Calculated properties

| formula | space group | functional | result |
|---|---|---|---|
| AgBi₂CsO₄ | C2/m, monoclinic | r2SCAN+rVV10 | principal EFG component Vzz at the Bi site -64.5 ×10²¹ V/m²; asymmetry parameter of the electric field gradient at Bi 0.30; unsigned quadrupole coupling constant (QCC) of Bi 658 MHz; maximum bismuth nuclear quadrupole resonance (NQR) frequency 109 MHz |
| PtSrZn | P4/nmm, tetragonal | r²SCAN | width of the energy range where the principal components of Re ε differ in sign 0.00 eV; ⟨ε2^inter⟩ (800–2500 nm) 28 |